DFT results

[DFT (r2SCAN)] Cu3Mn3O8 [C2/m], neutral O vacancy: total magnetic moment difference (cell with one vacancy minus perfect cell) = 2 μ_B